NbCrNaO5 in C2/c / PBE+U / maximum local spin moment 1.950 μB
SnSiC2 in P3m1 / DFT (PBEsol) / direction-averaged hole mass mh (harmonic mean) 0.466 mₑ / Hill shear modulus 116.2 GPa / aggregate Young's modulus Y (VRH) 283.7 GPa / single-crystal elastic constant C11 333.9 GPa / single-crystal elastic constant C12 95.12 GPa
rock-salt RbF in Fm-3m, -1% biaxial strain in the (110) plane / RPBE+D3 / calculated minimum direct band gap 5.549 eV; vs expt.: unstrained RbF (Fm-3m): band gap 10.4 eV
Mn2CsP2 in I4/mmm, -1.6% biaxial strain parallel to (001) / PW91 / magnetic moment 0.7 Bohr magnetons per atom